Simulation summary

formula, space group, system, functional, remark, result
beta-Si3N4, P63/m, "Ag on Si's site, in its lowest form at each charge", HSE06, the supercell may bias an open shell's anisotropy; not checked against measurements, "CTL (-2/-3) referenced to the valence band edge, cell volume changed hydrostatically by -1.5% 3.234 eV; CTL (-2/-3) referenced to the valence band edge, cell volume changed hydrostatically by +1.5% 3.145 eV; (-2/-3) charge transition level above the VBM at +2% biaxial strain in the (001) plane 3.057 eV; defect level E(-2/-3) − Ev in the most stable orientation, uniaxially stressed along [100] to -1% strain 3.193 eV; defect level E(-2/-3) − Ev in the most stable orientation, uniaxially stressed along [100] to +1% strain 3.191 eV"
4H-SiC, P63mc, "Cu on Si's site, in its lowest form at each charge", HSE06, not checked against measurements, "CTL (0/-1) referenced to the valence band edge, cell volume changed hydrostatically by -1.5% 1.256 eV; CTL (0/-1) referenced to the valence band edge, cell volume changed hydrostatically by +1.5% 1.240 eV; (0/-1) charge transition level above the VBM at -2% biaxial strain in the (001) plane 1.047 eV; (0/-1) charge transition level above the VBM at +2% biaxial strain in the (001) plane 1.263 eV; defect level E(0/-1) − Ev in the most stable orientation, uniaxially stressed along [100] to -1% strain 1.156 eV; defect level E(0/-1) − Ev in the most stable orientation, uniaxially stressed along [100] to +1% strain 1.233 eV"